DFT results

At the PET-MAD-S 1.6 (machine-learned potential) level, rhombohedral ordered PbS0.75Se0.25 in R-3m, rhombohedral shows a lowest optical phonon frequency at Γ (imaginary shown as negative) of 34.20 cm-1. At the DFT (PBEsol) level, orthorhombic Mg5S6Zn in Cmmm, orthorhombic shows a lowest optical phonon frequency at Γ (imaginary shown as negative) of 36.96 cm-1, an orientationally averaged electronic relative permittivity ε_r,∞ of 6.226 and a n_avg (long-wavelength limit, mean over directions) of 2.495. According to MACE-MPA-0 (machine-learned potential), omeiite (As2Os) (+1.5% biaxial strain in the (010) plane, other dimensions held) has a lowest optical phonon frequency at Γ (imaginary shown as negative) of 113.0 cm-1. According to PET-OMat-S (machine-learned potential), rhombohedral AsIn8N7 in R3, rhombohedral has a lowest optical phonon frequency at Γ (imaginary shown as negative) of 59.69 cm-1. At the MACE-MPA-0+D3(BJ) (machine-learned potential) level, TiF2Br2 in Cmmm shows a lowest optical phonon frequency at Γ (imaginary shown as negative) of 49.48 cm-1. At the PET-OMAD-S (machine-learned potential) level, IrSi2 in Fm-3m (+1.2% uniaxial strain along [001]) shows a lowest optical phonon frequency at Γ (imaginary shown as negative) of 261.2 cm-1. According to DFT (PBEsol), w-InN (-3.6% biaxial strain in the (11-20) plane, other dimensions held) has a lowest optical phonon frequency at Γ (imaginary shown as negative) of 75.99 cm-1. According to DFT (PBEsol), Föppl-structure LiO has a lowest optical phonon frequency at Γ (imaginary shown as negative) of 134.4 cm-1, an orientationally averaged electronic relative permittivity ε_r,∞ of 3.209, a n_avg (long-wavelength limit, mean over directions) of 1.791 and a birefringence (n_e − n_o) of 0.335. According to SevenNet-l3i5 (machine-learned potential), LiRuPb2 in Fm-3m has a lowest optical phonon frequency at Γ (imaginary shown as negative) of -39.33 cm-1. At the DFT (PBEsol) level, cubic O4SiZr in F-43m, cubic (-1.5% biaxial strain in the (110) plane) shows a lowest optical phonon frequency at Γ (imaginary shown as negative) of -52.20 cm-1. At the EAM (force field) level, hcp Cu in P63/mmc (at 9 GPa) shows a lowest optical phonon frequency at Γ (imaginary shown as negative) of 106.6 cm-1. At the DFT (PBE) level, orthorhombic ordered Sc0.75In0.25N in Pmmm, orthorhombic (+1.5% shear strain between [100] and [010]) shows a lowest optical phonon frequency at Γ (imaginary shown as negative) of 119.8 cm-1.